| compound | symmetry | case | method | result |
|---|---|---|---|---|
| Mg3Zn3As4 | P-42m | - | PET-OMat-S (machine-learned potential) | atomic volume 22.6 Å^3/atom |
| TaVO5 | Cmmm | - | r²SCAN | ρ 4.329 g/cm^3; average distance from each atom to its closest neighbor 1.827 angstrom; lattice parameter a 7.278 angstrom; b-axis length 9.161 angstrom; unit-cell edge length c 7.177 angstrom; average nearest-neighbor distance at the 5-coordinate V site 1.827 angstrom |
| barium silver oxide BaAg₂O₂ | I4₁/amd, No. 141 | biaxially strained by +0.5% in the (110) plane | PW91 | strain energy per atom 0.312 meV atom⁻¹; mean in-plane normal stress in the tension-positive convention 0.509 GPa |
| titanium aluminum nitride Ti₃AlN₄ | P3m1, No. 156 | - | PBEsol | enthalpy of formation -1.40 eV atom⁻¹ |
| InGa2N3 | Imm2 | - | LAK | calculated Eg^dir 1.238 eV |
| rubidium gallium copper nitride RbGaCuN₂ | P4̄m2, No. 115 | - | PET-MAD-S 1.6 (machine-learned potential) | atomic volume 17.5 Å^3/atom |
| thallium lead iodide (TlPbI₃) | Pm3̄m, No. 221 | - | PBE+D3 | harmonic mean of the directional hole effective masses 0.106 m₀ |
| Sc₂Ge₂Se₅ | - | ultrathin sheet, both in-plane lattice constants changed by -1% | LDA | strain energy per atom 1.926 meV atom⁻¹; mean in-plane 2D stress (positive = tensile) -1.925 N/m |